First-principles data

r2SCAN gives Ba2Pt7Ga12 in P-6 a ⟨V_Bader⟩(Ba) of 23.4 Å^3, a ⟨V_Bader⟩(Pt) of 23.4 Å^3 and a ⟨V_Bader⟩(Ga) of 14.1 Å^3.